Simulation summary

r2SCAN+U gives CoV5(PO4)6 (space group P1, triclinic) an electric field gradient (EFG) Vzz at cobalt nuclei of 9.65 ×10²¹ V/m², a Co quadrupolar asymmetry parameter ηQ of 0.23, a Co quadrupolar coupling constant CQ (absolute value) of 98.0 MHz and a highest ν_NQR(Co) of 20.9 MHz.

r²SCAN gives Na3Tl3SnO8 (space group R-3m, rhombohedral) an electric field gradient (EFG) Vzz at tin nuclei of 4.04 ×10²¹ V/m² and a Sn quadrupolar asymmetry parameter ηQ of 0.00.

r²SCAN gives BaLa8Co4 (space group I4/m) an electric field gradient (EFG) Vzz at barium nuclei of 1.75 ×10²¹ V/m², a Ba quadrupolar asymmetry parameter ηQ of 0.00, a Ba quadrupolar coupling constant CQ (absolute value) of 9.98 MHz, a highest ν_NQR(Ba) of 4.99 MHz, an electric field gradient (EFG) Vzz at cobalt nuclei of 3.25 ×10²¹ V/m² and a Co quadrupolar asymmetry parameter ηQ of 0.09.

r²SCAN predicts that MnTi6S12 (space group C2/m, monoclinic) has an electric field gradient (EFG) Vzz at manganese nuclei of -1.99 ×10²¹ V/m², a Mn quadrupolar asymmetry parameter ηQ of 0.14, a Mn quadrupolar coupling constant CQ (absolute value) of 15.8 MHz and a highest ν_NQR(Mn) of 4.73 MHz.

r²SCAN predicts that CePd2Ge2 (space group I4/mmm, tetragonal) has an electric field gradient (EFG) Vzz at palladium nuclei of 1.92 ×10²¹ V/m², a Pd quadrupolar asymmetry parameter ηQ of 0.04, a Pd quadrupolar coupling constant CQ (absolute value) of 30.6 MHz, a highest ν_NQR(Pd) of 9.17 MHz, an electric field gradient (EFG) Vzz at germanium nuclei of 5.72 ×10²¹ V/m² and a Ge quadrupolar asymmetry parameter ηQ of 0.02.

r²SCAN gives Er5Ni2Te2 (space group Cmcm, orthorhombic) an electric field gradient (EFG) Vzz at tellurium nuclei of 4.48 ×10²¹ V/m² and a Te quadrupolar asymmetry parameter ηQ of 0.24.

r²SCAN predicts that PdCu2Au6 (space group C2/m, monoclinic) has an electric field gradient (EFG) Vzz at palladium nuclei of -0.47 ×10²¹ V/m², a Pd quadrupolar asymmetry parameter ηQ of 0.95, a Pd quadrupolar coupling constant CQ (absolute value) of 7.55 MHz, a highest ν_NQR(Pd) of 2.01 MHz, an electric field gradient (EFG) Vzz at copper nuclei of 0.83 ×10²¹ V/m² and a Cu quadrupolar asymmetry parameter ηQ of 0.20.

r2SCAN+rVV10 gives Na2TcBr6 (space group P21/c) an electric field gradient (EFG) Vzz at sodium nuclei of 0.34 ×10²¹ V/m², a Na quadrupolar asymmetry parameter ηQ of 0.86, a Na quadrupolar coupling constant CQ (absolute value) of 0.854 MHz, a highest ν_NQR(Na) of 0.477 MHz, an electric field gradient (EFG) Vzz at technetium nuclei of 0.79 ×10²¹ V/m² and a Tc quadrupolar asymmetry parameter ηQ of 0.44.

r²SCAN gives VCo2Zn (space group P4/mmm) an electric field gradient (EFG) Vzz at vanadium nuclei of 1.96 ×10²¹ V/m², a V quadrupolar asymmetry parameter ηQ of 0.15, a V quadrupolar coupling constant CQ (absolute value) of 2.46 MHz, a highest ν_NQR(V) of 0.527 MHz, an electric field gradient (EFG) Vzz at cobalt nuclei of -2.81 ×10²¹ V/m² and a Co quadrupolar asymmetry parameter ηQ of 0.74.

r2SCAN+U gives LaCrGeO5 (space group Pbam) an electric field gradient (EFG) Vzz at lanthanum nuclei of -12.3 ×10²¹ V/m², a La quadrupolar asymmetry parameter ηQ of 0.95, a La quadrupolar coupling constant CQ (absolute value) of 61.1 MHz, a highest ν_NQR(La) of 11.8 MHz, an electric field gradient (EFG) Vzz at chromium nuclei of 1.10 ×10²¹ V/m² and a Cr quadrupolar asymmetry parameter ηQ of 0.05.

r2SCAN+U gives Ca2MnF6 (space group P4_2/mnm, tetragonal) an electric field gradient (EFG) Vzz at calcium nuclei of 2.54 ×10²¹ V/m², a Ca quadrupolar asymmetry parameter ηQ of 0.27, a Ca quadrupolar coupling constant CQ (absolute value) of 2.51 MHz, a highest ν_NQR(Ca) of 0.534 MHz, an electric field gradient (EFG) Vzz at manganese nuclei of 2.59 ×10²¹ V/m² and a Mn quadrupolar asymmetry parameter ηQ of 0.33.

r²SCAN gives CuAgZn2 (space group P4/mmm, tetragonal) an electric field gradient (EFG) Vzz at copper nuclei of 1.33 ×10²¹ V/m², a Cu quadrupolar asymmetry parameter ηQ of 0.00, a Cu quadrupolar coupling constant CQ (absolute value) of 7.10 MHz, a highest ν_NQR(Cu) of 3.55 MHz, an electric field gradient (EFG) Vzz at silver nuclei of 0.71 ×10²¹ V/m² and an Ag quadrupolar asymmetry parameter ηQ of 0.00.

r²SCAN predicts that Mg3Ru2PdSn3 (space group P-62m) has an electric field gradient (EFG) Vzz at magnesium nuclei of 1.21 ×10²¹ V/m², a Mg quadrupolar asymmetry parameter ηQ of 0.73, a Mg quadrupolar coupling constant CQ (absolute value) of 5.84 MHz, a highest ν_NQR(Mg) of 1.62 MHz, an electric field gradient (EFG) Vzz at ruthenium nuclei of 6.43 ×10²¹ V/m² and a Ru quadrupolar asymmetry parameter ηQ of 0.00.

r²SCAN gives Hf3Ru3Ge2Si (space group P-62m, hexagonal) an electric field gradient (EFG) Vzz at hafnium nuclei of -7.53 ×10²¹ V/m², a Hf quadrupolar asymmetry parameter ηQ of 0.29, a Hf quadrupolar coupling constant CQ (absolute value) of 614 MHz, a highest ν_NQR(Hf) of 130 MHz, an electric field gradient (EFG) Vzz at ruthenium nuclei of 1.68 ×10²¹ V/m² and a Ru quadrupolar asymmetry parameter ηQ of 0.51.

r²SCAN predicts that YAl2Ge2 (space group P-3m1, trigonal) has an electric field gradient (EFG) Vzz at yttrium nuclei of -0.82 ×10²¹ V/m², an Y quadrupolar asymmetry parameter ηQ of 0.00, an electric field gradient (EFG) Vzz at aluminum nuclei of -0.25 ×10²¹ V/m², an Al quadrupolar asymmetry parameter ηQ of 0.00, an Al quadrupolar coupling constant CQ (absolute value) of 0.870 MHz and a highest ν_NQR(Al) of 0.261 MHz.

r2SCAN+rVV10 gives BaIr2F12 (space group P-1, triclinic) an electric field gradient (EFG) Vzz at barium nuclei of -4.59 ×10²¹ V/m², a Ba quadrupolar asymmetry parameter ηQ of 0.77, a Ba quadrupolar coupling constant CQ (absolute value) of 26.2 MHz and a highest ν_NQR(Ba) of 14.3 MHz.

r²SCAN gives YbPd(CO3)2 (space group P-1) an electric field gradient (EFG) Vzz at carbon nuclei of 2.76 ×10²¹ V/m² and a C quadrupolar asymmetry parameter ηQ of 0.28.

r²SCAN gives Ca5P3F (space group P6_3/mcm, hexagonal) an electric field gradient (EFG) Vzz at phosphorus nuclei of -1.72 ×10²¹ V/m², a P quadrupolar asymmetry parameter ηQ of 0.84, an electric field gradient (EFG) Vzz at fluorine nuclei of 2.39 ×10²¹ V/m² and a F quadrupolar asymmetry parameter ηQ of 0.00.

r²SCAN gives Ti3W (space group Cmcm, orthorhombic) an electric field gradient (EFG) Vzz at tungsten nuclei of -3.01 ×10²¹ V/m² and a W quadrupolar asymmetry parameter ηQ of 0.29.

r²SCAN gives NaBaGaS3 (space group Pnma, orthorhombic) an electric field gradient (EFG) Vzz at barium nuclei of -6.33 ×10²¹ V/m², a Ba quadrupolar asymmetry parameter ηQ of 0.80, a Ba quadrupolar coupling constant CQ (absolute value) of 36.1 MHz and a highest ν_NQR(Ba) of 19.9 MHz.

r2SCAN+rVV10 predicts that RaPa2S6 (space group P-31m) has an electric field gradient (EFG) Vzz at radium nuclei of 3.03 ×10²¹ V/m², a Ra quadrupolar asymmetry parameter ηQ of 0.00, an electric field gradient (EFG) Vzz at protactinium nuclei of 1.14 ×10²¹ V/m², a Pa quadrupolar asymmetry parameter ηQ of 0.00, an electric field gradient (EFG) Vzz at sulfur nuclei of 1.10 ×10²¹ V/m² and a S quadrupolar asymmetry parameter ηQ of 0.21.

r²SCAN predicts that SrIr3Ge2 (space group P6/mmm, hexagonal) has an electric field gradient (EFG) Vzz at strontium nuclei of 2.93 ×10²¹ V/m², a Sr quadrupolar asymmetry parameter ηQ of 0.00, a Sr quadrupolar coupling constant CQ (absolute value) of 21.6 MHz, a highest ν_NQR(Sr) of 3.60 MHz, an electric field gradient (EFG) Vzz at germanium nuclei of -7.37 ×10²¹ V/m² and a Ge quadrupolar asymmetry parameter ηQ of 0.00.

r2SCAN+rVV10 predicts that C22H22CoN8O6S2 (space group P-1, triclinic) has an electric field gradient (EFG) Vzz at cobalt nuclei of 12.3 ×10²¹ V/m², a Co quadrupolar asymmetry parameter ηQ of 0.27, a Co quadrupolar coupling constant CQ (absolute value) of 125 MHz, a highest ν_NQR(Co) of 26.7 MHz, an electric field gradient (EFG) Vzz at sulfur nuclei of 0.96 ×10²¹ V/m² and a S quadrupolar asymmetry parameter ηQ of 0.78.

r²SCAN gives Ca2AgNiN2 (space group Pmmm) an electric field gradient (EFG) Vzz at nickel nuclei of -3.09 ×10²¹ V/m², a Ni quadrupolar asymmetry parameter ηQ of 0.27, a Ni quadrupolar coupling constant CQ (absolute value) of 12.1 MHz and a highest ν_NQR(Ni) of 6.13 MHz.

r2SCAN+rVV10 predicts that Na2CaOsCl8 (space group P2/m, monoclinic) has an electric field gradient (EFG) Vzz at sodium nuclei of 0.56 ×10²¹ V/m², a Na quadrupolar asymmetry parameter ηQ of 0.50, a Na quadrupolar coupling constant CQ (absolute value) of 1.40 MHz, a highest ν_NQR(Na) of 0.727 MHz, an electric field gradient (EFG) Vzz at calcium nuclei of -4.65 ×10²¹ V/m² and a Ca quadrupolar asymmetry parameter ηQ of 0.74.

r²SCAN predicts that Mn3Ti3S8 (space group R-3m, rhombohedral) has an electric field gradient (EFG) Vzz at titanium nuclei of 1.35 ×10²¹ V/m², a Ti quadrupolar asymmetry parameter ηQ of 0.60, a Ti quadrupolar coupling constant CQ (absolute value) of 8.08 MHz and a highest ν_NQR(Ti) of 1.67 MHz.

r²SCAN predicts that Ca2Pt5Be4 (space group Fmmm, orthorhombic) has an electric field gradient (EFG) Vzz at calcium nuclei of 2.29 ×10²¹ V/m², a Ca quadrupolar asymmetry parameter ηQ of 0.79, a Ca quadrupolar coupling constant CQ (absolute value) of 2.25 MHz, a highest ν_NQR(Ca) of 0.451 MHz, an electric field gradient (EFG) Vzz at beryllium nuclei of -0.47 ×10²¹ V/m² and a Be quadrupolar asymmetry parameter ηQ of 0.74.

r²SCAN predicts that VW4Cr5 (space group P4/mmm, tetragonal) has an electric field gradient (EFG) Vzz at vanadium nuclei of -0.79 ×10²¹ V/m², a V quadrupolar asymmetry parameter ηQ of 0.00, a V quadrupolar coupling constant CQ (absolute value) of 0.992 MHz and a highest ν_NQR(V) of 0.213 MHz.

r2SCAN+U predicts that K2MnVCl6 (space group P2_1/c, monoclinic) has an electric field gradient (EFG) Vzz at potassium nuclei of 0.66 ×10²¹ V/m², a K quadrupolar asymmetry parameter ηQ of 0.87, a K quadrupolar coupling constant CQ (absolute value) of 0.965 MHz, a highest ν_NQR(K) of 0.540 MHz, an electric field gradient (EFG) Vzz at manganese nuclei of 0.164 ×10²¹ V/m² and a Mn quadrupolar asymmetry parameter ηQ of 0.68.

r²SCAN predicts that Ag6Si2O7 (space group P2/c) has an electric field gradient (EFG) Vzz at silicon nuclei of 1.90 ×10²¹ V/m² and a Si quadrupolar asymmetry parameter ηQ of 0.67.

r²SCAN gives CaLaCu2 (space group P6_3/mmc, hexagonal) an electric field gradient (EFG) Vzz at calcium nuclei of 2.55 ×10²¹ V/m², a Ca quadrupolar asymmetry parameter ηQ of 0.00, a Ca quadrupolar coupling constant CQ (absolute value) of 2.51 MHz, a highest ν_NQR(Ca) of 0.538 MHz, an electric field gradient (EFG) Vzz at lanthanum nuclei of -2.01 ×10²¹ V/m² and a La quadrupolar asymmetry parameter ηQ of 0.00.

r2SCAN+rVV10 predicts that AuSCl5 (space group P2_1/c, monoclinic) has an electric field gradient (EFG) Vzz at sulfur nuclei of -22.1 ×10²¹ V/m², a S quadrupolar asymmetry parameter ηQ of 0.50, a S quadrupolar coupling constant CQ (absolute value) of 37.0 MHz and a highest ν_NQR(S) of 19.3 MHz.